Simulation summary

r2SCAN run on AlN (space group P63mc) doped with 1.3×10²¹ cm⁻³ Ga (2.78% of the Al sublattice), neutral dopants in a periodic supercell, lattice constants fixed at the undoped r2SCAN values, 3m site symmetry (remark: not checked against measurements) finished: mean Ga nearest-neighbour bond length = 1.945 Å, shortest nearest-neighbour bond length at the gallium atom = 1.941 Å, largest distance from Ga to a nearest neighbor = 1.956 Å, Ga off-centering distance = 0.01 Å, average bond length of the replaced host atom before doping = 1.891 Å